Computed values

When a $\mathrm{Bi_{Sb}}^{×}$ center in a sheet of GeBiSbSe$_{4}$ (28-atom host supercell) is calculated with r2SCAN (remark: doubtful), the E$_{vac}$ − E$_{CBM}$ is 4.65 eV.
We ran rev-vdW-DF2 on a 2D sheet of monoclinic Ge$_{2}$SeTe (P2$_{1}$/m) (2-layer-thick film) (remark: doubtful: the cells may differ in a second way, such as a distortion that only some of them made, so their differences needn't come from the stated change) and found that its E$_{vac}$ − E$_{CBM}$ is 4.04 eV.
We ran PBEsol on rhombohedral AlIn$_{4}$P$_{5}$(11$\bar{2}$0) surface (R3m) (6.1 Å thick layer) and found that its E$_{vac}$ − E$_{CBM}$ is 4.76 eV.
We ran HSE06 on trigonal HgCdSe$_{2}$(11$\bar{2}$0) surface (P3m1) (4.4 Å thick layer) and found that its E$_{vac}$ − E$_{CBM}$ is 3.73 eV.
When the (110) facet of tetragonal HfZrO$_{4}$ (HZO) (I4$_{1}$/a) (7.1 Å thick layer) is calculated with RPBE, the E$_{vac}$ − E$_{CBM}$ is 2.03 eV.
We ran HSE06@PBE on trigonal In$_{3}$P$_{2}$As(11$\bar{2}$0) surface (P3m1) (6.3 Å thick layer) and found that its E$_{vac}$ − E$_{CBM}$ is 4.39 eV.
When the (010) surface of Sc4InN5 (Immm) (4.5 Å film) is calculated with LDA, the E$_{vac}$ − E$_{CBM}$ is 3.31 eV.
Measurements on SiO2 (phase not stated) find an electron affinity of 0.9 eV. We ran PBEsol on the (0001) facet of low quartz (silica) (5.5 Å thick layer) and found that its E$_{vac}$ − E$_{CBM}$ is 4.78 eV.
We ran PBEsol on rhombohedral Ga$_{2}$In$_{3}$P$_{2}$As$_{3}$(11$\bar{2}$0) surface (R3m) (4.1 Å thick layer) and found that its E$_{vac}$ − E$_{CBM}$ is 3.71 eV.
When rhombohedral In$_{4}$CdAs$_{4}$S(11$\bar{2}$0) surface (R3m) (6.5 Å thick layer) is calculated with HSE06, the E$_{vac}$ − E$_{CBM}$ is 4.15 eV.
In the lab, PbS (Fm-3m) shows an electron affinity of 4.6 eV (300 K). When rock-salt lead(II) sulfide(001) surface (11.9 Å thick layer) is calculated with revTPSS, the E$_{vac}$ − E$_{CBM}$ is 3.00 eV.
Measurements on Si3N4 (amorphous) find an electron affinity of 2.1 eV. When beta-silicon nitride(0001) surface (4.4 Å thick layer) is calculated with r2SCAN, the E$_{vac}$ − E$_{CBM}$ is 4.46 eV.